Computed values

Within r2SCAN, Y₆BiS₄ in Cmcm is found to have a main component Vzz of the EFG tensor at Bi of -34.5 ×10²¹ V/m², an asymmetry parameter η of the Bi EFG tensor of 0.58, a Bi quadrupolar coupling constant CQ (absolute value) of 352 MHz and a max. NQR freq. (Bi) of 57.0 MHz.
Within r2SCAN, Ni6RuGa in Fmmm is found to have a Fermi-level DOS projected onto Ni 3d orbitals (per eV per Ni atom) of 0.89, a Fermi-level DOS projected onto Ru 4d orbitals (per eV per Ru atom) of 1.05, a Fermi-level DOS projected onto Ga 4s orbitals (per eV per Ga atom) of 0.069 and a Fermi-level DOS projected onto Ga 4p orbitals (per eV per Ga atom) of 0.16.
NpZn₃P₃ in P6₃/mmc was studied in r2SCAN, where its real part of the dielectric function at 633 nm equals 12 and its imaginary dielectric function ε2(633 nm) equals 4.2.
Ca₅In₂Sb₆ in Pbam was studied in r2SCAN+rVV10, where its CBM effective mass equals 0.34 mₑ.
Within HSE06, TlBa2InO5 in Ima2 is found to have a computed smallest direct gap of 1.42 eV, a computed band gap with SOC of 1.44 eV and a computed min. direct gap (incl. SOC) of 1.44 eV.
Within r2SCAN+U+rVV10, BaAgMnCl₆ in P-31c is found to have a n(Cl 3p) per atom summed over filled states of 5.6 and a chlorine 3p band centre (filled states only, Fermi level at zero) of -2.42 eV.
Within r2SCAN, Zr₂AgZn in P4mm is found to have a bare Drude plasma energy of 3.84 eV, a lowest plasmon energy ħω_pl of 13.87 eV, a plasmonic FOM (−Re ε/Im ε) at 633 nm of 0.04, a percentage of solar radiation absorbed by an opaque slab of 39 %, a T_vis of a 10 nm film of 18 % and a width of the hyperbolic region of 0.00 eV.
Within r2SCAN+rVV10, C13H13F3N2O4S in P-1 is found to have an electron DOS effective mass of 6.9 mₑ, a 300 K effective density of conduction-band states NC of 4.5e+20 cm⁻³, an energy separation to the next conduction band of 0.07 eV, an effective mass of holes of 11 mₑ, a hole DOS effective mass of 6.1 mₑ and a valence band effective density of states Nv at room temperature of 3.8e+20 cm⁻³.
Cu₉Ag in Pmmm was studied in r2SCAN, where its Fermi-level DOS projected onto Cu 3d orbitals (per eV per Cu atom) equals 0.095 and its Fermi-level DOS projected onto Ag 4d orbitals (per eV per Ag atom) equals 0.047.
Within r2SCAN, Y4NiB14 in P4/mnc is found to have a N(EF) of 0.13 per eV per atom.
C14H12Cl3N5Os in C2/c was studied in r2SCAN+rVV10, where its N–H nearest-neighbor distance equals 1.02 Å, its C–H nearest-neighbor distance equals 1.08 Å, its C–N nearest-neighbor distance equals 1.33 Å, its nearest-neighbour C–C distance equals 1.38 Å, its Os–N nearest-neighbor distance equals 1.63 Å and its H–Cl nearest-neighbor distance equals 2.31 Å.
Within HSE06, SnCl₄·5H₂O in C2/c is found to have a computed smallest direct gap of 4.91 eV, a computed band gap with SOC of 4.90 eV and a computed min. direct gap (incl. SOC) of 4.90 eV.
Within r2SCAN + spin-orbit coupling, β-Ga2O3 in C2/m is found to have an energy separation of the spin-split valence bands of 0.00 meV, a valence-band spin-splitting constant of 0.00 eV Å, a SOC-induced conduction-band spin splitting of 0.00 meV and a coefficient α of the linear-in-k spin splitting in the conduction band of 0.00 eV Å.
MgCr₆P₄ in P-6m2 was studied in r2SCAN, where its Fermi-level DOS projected onto Cr 3d orbitals (per eV per Cr atom) equals 0.69 and its Fermi-level DOS projected onto P 3p orbitals (per eV per P atom) equals 0.12.
CaPdSn in P-62m was studied in r2SCAN, where its reflectance (λ = 450 nm) equals 48 %, its reflectance (λ = 550 nm) equals 55 %, its reflectance (λ = 633 nm) equals 55 % and its reflectance (λ = 650 nm) equals 56 %.
Within r2SCAN+rVV10, β-V₂O₅ in P2₁/m is found to have a shear modulus of 47.7 GPa, a Young's modulus of 115 GPa, a Poisson's ratio ν of 0.21, a mass density of 3.87 g/cm^3, a bulk modulus −V(∂P/∂V) of 43.9 GPa and a universal anisotropic index of 2.9. Experimentally, V2O5 (Pmmn) has a bulk modulus of 50 GPa. Experimentally, V2O5 (shcherbinaite, Pmmn) has a density of 3.36 g/cm³ (synthetic).